| compound | case | theory | remark | result |
|---|---|---|---|---|
| amorphous SiCN:H dielectric whose H atomic fraction is 21% (represented by Si₄₆N₃₂C₂₆H₂₈) | reaction Si-N + HF → Si-F + H-N of one molecule with one Si-N bond, one representative scissile bond of 1.79 Å making angles of 116° and 120° at N, first shells: 3 N and 1 C around the attacked Si, 3 Si around the leaving N | PBE0-D3(BJ) on r2SCAN+rVV10 geometries | barely checked against measurements; the glass is a bond-switching model; this glass's gap and easiest reactions may be those of defects; probably about 0.2 eV too low, to judge by coupled cluster on molecules; the attacked bond doesn't fully break; a higher saddle may lie on the way | transition-state energy (relative to the free gas and the empty glass) 0.89 eV; activation barrier (from the molecule's lowest state beside the bond) 1.52 eV |
| non-crystalline Al₂O₃ with 7.2 surface OH groups per square nanometer | reaction O-H* + MoCl5 → O-MoCl4* + HCl at a full inhibitor layer of acetic acid (bound by AcOH + OH* → C2H3O2* + H2O; 5.4 per nm²), less one molecule per cell,, 1.11 nm² periodic slab model | r2SCAN+rVV10 | not checked against measurements; a surface atom is drawn up, over an unknown barrier; one patch of a glass that a learned potential made; the reference layer relaxed to a lower form; the slab has a lower form; the top may be a constrained point on the way into the layer | transition-state energy (relative to the separated reactants) 1.08 eV; shift of the transition-state energy by the inhibitor (inhibited less uninhibited surface, each at its best site) 2.40 eV |
| bare W(110) slab | reaction TaCl5 → TaCl5* (between the inhibitors) at a full inhibitor layer of (dimethylamino)trimethylsilane (bound by SiMe3(NMe2) → SiC5H14N* + ½ H2; 2.0 per nm²), 1.48 nm² periodic slab model | optB88-vdW//r2SCAN+rVV10 | not checked against measurements; the inhibitors move aside, over an unknown barrier; the top may be a constrained point on the way into the layer | transition-state energy (relative to the separated reactants) -0.20 eV; activation barrier (from the adsorbed state) 0.63 eV |
| bare Co(0001) slab | reaction HfCl4 → HfCl3* + Cl* at a full inhibitor layer of acetic acid (bound by AcOH → C2H3O2* + ½ H2; 6.8 per nm²), 1.47 nm² periodic slab model | rev-vdW-DF2//r2SCAN+rVV10 | not checked against measurements; from a constrained structure, not a true saddle; the inhibitors move aside, over an unknown barrier; the top may be a constrained point on the way into the layer | transition-state energy (relative to the separated reactants) -0.29 eV; shift of the transition-state energy by the inhibitor (inhibited less uninhibited surface, each at its best site) 1.45 eV |
| bare TiN(100) | reaction MoCl5 → MoCl4* + Cl* at a full inhibitor layer of 1-hexyne (bound by BuCCH → C6H9* + ½ H2; 5.6 per nm²), less one molecule per cell,, 1.78 nm² cell | rev-vdW-DF2//r2SCAN+rVV10 | not checked against measurements; from a constrained structure, not a true saddle; the inhibitors move aside, over an unknown barrier; the top may be a constrained point on the way into the layer | transition-state energy (relative to the separated reactants) -0.71 eV; shift of the transition-state energy by the inhibitor (inhibited less uninhibited surface, each at its best site) 4.12 eV |
| bare Mo(110) slab | reaction MoO2Cl2 → MoOCl2* + O* at a full inhibitor layer of hexanethiol (bound by HexSH → C6H13* + S* + ½ H2; 2.6 per nm²), 1.54 nm² periodic slab model | r2SCAN+rVV10 | not checked against measurements; from a constrained structure, not a true saddle; other bonds change too; the inhibitors move aside, over an unknown barrier | transition-state energy (relative to the separated reactants) -2.60 eV; shift of the transition-state energy by the inhibitor (inhibited less uninhibited surface, each at its best site) 2.56 eV |
| H-containing amorphous SiOCN (11 at.% H, simulated as Si₄₀O₄₀N₁₈C₁₀H₁₄) | reaction Si-N + H2 → Si-H + H-N of one molecule with one Si-N bond, attack at Si bearing 2 O and 2 N, on one 1.75 Å bond picked for its low-lying product, the leaving N shared by 3 Si at 125° and 126° to the bond | PBE0-D3(BJ) on r2SCAN+rVV10 geometries | barely checked against measurements; the glass is a bond-switching model; probably about 0.2 eV too low, to judge by coupled cluster on molecules | transition-state energy (relative to the free gas and the empty glass) 2.19 eV; activation barrier (from the molecule's lowest state beside the bond) 2.36 eV |
| non-crystalline HfO₂ with 6.7 surface OH groups per square nanometer | reaction O-H* + MoCl5 → O-MoCl4* + HCl at a full inhibitor layer of acetylacetone (enol) (bound by Hacac + OH* → C5H7O2* + H2O; 3.3 per nm²), less one molecule per cell,, 1.19 nm² periodic slab model | rev-vdW-DF2//r2SCAN+rVV10 | not checked against measurements; one patch of a glass that a learned potential made | transition-state energy (relative to the separated reactants) 0.07 eV; activation barrier (from the adsorbed state) 0.79 eV; shift of the transition-state energy by the inhibitor (inhibited less uninhibited surface, each at its best site) 1.71 eV; reaction energy (from the separated reactants to the adsorbed products) -0.96 eV; reaction energy (from the separated reactants to the separated products) -0.96 eV |
| non-crystalline SiO₂ with 4.1 surface OH groups per square nanometer | reaction [C4H12NSi]* + Mo(C6H6)2 → [C4H12NSi]Mo(C6H6)* + C6H6 at a full inhibitor layer of bis(dimethylamino)dimethylsilane (bound by SiMe2(NMe2)2 + H* → SiC4H12N* + C2H7N; 2.1 per nm²), 1.45 nm² periodic slab model | optB88-vdW//r2SCAN+rVV10 | not checked against measurements; a structure isn't fully relaxed; from a constrained structure, not a true saddle; one patch of a glass that a learned potential made; the slab has a lower form | transition-state energy (relative to the separated reactants) 0.88 eV |
| bare Cu(111) | reaction RuCp2 → C10H9Ru* + H* (by C-H scission; RuCp2 = bis(cyclopentadienyl)ruthenium) at a full inhibitor layer of acetylacetone (enol) (bound by Hacac → C5H7O2* + ½ H2; 2.7 per nm²), 1.48 nm² cell | optB88-vdW//r2SCAN+rVV10 | not checked against measurements; the inhibitors move aside, over an unknown barrier | transition-state energy (relative to the separated reactants) 1.02 eV; activation barrier (from the adsorbed state) 1.69 eV; shift of the transition-state energy by the inhibitor (inhibited less uninhibited surface, each at its best site) 0.62 eV; reaction energy (from the separated reactants to the adsorbed products) 0.34 eV |
| bare Ru(0001) slab | reaction Ru(PhEt)(Et-chd) → Ru(PhEt)* + Et-chd* (Ru(PhEt)(Et-chd) = (1-ethyl-1,4-cyclohexadiene)(ethylbenzene)ruthenium) at a full inhibitor layer of aniline (bound by aniline → C6H6N* + ½ H2; 1.9 per nm²), less one molecule per cell,, 1.57 nm² periodic slab model | optB88-vdW//r2SCAN+rVV10 | not checked against measurements; from a constrained structure, not a true saddle | transition-state energy (relative to the separated reactants) -0.64 eV; activation barrier (from the adsorbed state) 1.95 eV; shift of the transition-state energy by the inhibitor (inhibited less uninhibited surface, each at its best site) 1.18 eV |
| hydroxylated m-ZrO₂(1̄11) with 4.5 bridging OH/nm² | reaction O-[C3H9Si]* + MoO2Cl2 → O-MoO2Cl* + [C3H9Si]Cl at a full inhibitor layer of (dimethylamino)trimethylsilane (bound by SiMe3(NMe2) + H* → SiC3H9* + C2H7N; 3.0 per nm²), 1.33 nm² periodic slab model | ωB97M-V//r2SCAN+rVV10 | not checked against measurements; the top may be a constrained point on the way into the layer | transition-state energy (relative to the separated reactants) 0.55 eV |
| amorphous Si3N4 with 4.3 NH2 and 4.3 NH per nm² | reaction Mo(CO)6 → MoC6O6(NH2)* (in which the surface's Si-N bond parts, with what it took from the surface in brackets) at a full inhibitor layer of benzenethiol (bound by PhSH + NH2* → C6H5S* + NH3; 3.4 per nm²), less one molecule per cell,, 1.16 nm² cell | optB88-vdW//r2SCAN+rVV10 | not checked against measurements; its edge-sharing tetrahedra may be unusually reactive; one patch of a glass that a learned potential made; the slab has a lower form | transition-state energy (relative to the separated reactants) 0.96 eV; activation barrier (from the adsorbed state) 1.64 eV; shift of the transition-state energy by the inhibitor (inhibited less uninhibited surface, each at its best site) 0.06 eV; reaction energy (from the separated reactants to the adsorbed products) -0.46 eV |
| bare C54-TiSi2(001) | reaction Ru(tmm)(CO)3 → Ru(CO)3* + tmm* (Ru(tmm)(CO)3 = tricarbonyl(trimethylenemethane)ruthenium) at a full inhibitor layer of butanethiol (bound by BuSH → C4H9S* + H*; 5.1 per nm²), less one molecule per cell,, 1.57 nm² cell | rev-vdW-DF2//r2SCAN+rVV10 | not checked against measurements; from a constrained structure, not a true saddle; the slab has a lower form | transition-state energy (relative to the separated reactants) 3.30 eV; activation barrier (from the adsorbed state) 3.66 eV; shift of the transition-state energy by the inhibitor (inhibited less uninhibited surface, each at its best site) 5.76 eV |
| Si₂₈B₆P₄O₇₅ model of BPSG with three B and two P for every 14 Si | reaction B-O + HF → B-F + H-O of one molecule with one B-O bond, mean from a sample of 3 typical bonds | rev-vdW-DF2 on r2SCAN+rVV10 geometries | barely checked against measurements; the glass is a bond-switching model; probably about 0.2 eV too low, to judge by coupled cluster on molecules; at some sites the attacked bond doesn't fully break | transition-state energy (relative to the free gas and the empty glass) 0.84 eV; activation barrier (from the molecule's lowest state beside the bond) 1.29 eV |
| non-crystalline TiO₂ with 4.1 surface OH groups per square nanometer | reaction O-H* + MoO2Cl2 → O-MoO2Cl* + HCl at a full inhibitor layer of acetylacetone (enol) (bound by Hacac + OH* → C5H7O2* + H2O; 2.0 per nm²), less one molecule per cell,, 1.46 nm² periodic slab model | HSE06-D3(BJ)//r2SCAN+rVV10 | not checked against measurements; from a constrained structure, not a true saddle; one patch of a glass that a learned potential made | transition-state energy (relative to the separated reactants) -0.66 eV; activation barrier (from the adsorbed state) 0.55 eV; shift of the transition-state energy by the inhibitor (inhibited less uninhibited surface, each at its best site) 0.41 eV |
| a-SiO₂ with OH:Si = 1:6 (Si₃₆O₇₅H₆ cell) | reaction Si-O + HCl → Si-Cl + H-O of one molecule with one Si-O bond, mean from a sample of 3 typical bonds | r2SCAN+rVV10 | barely checked against measurements; the glass is a bond-switching model; probably about 0.2 eV too low, to judge by coupled cluster on molecules; at some sites the attacked bond doesn't fully break; at some sites it includes a lasting rearrangement of the glass | transition-state energy (relative to the free gas and the empty glass) 1.61 eV |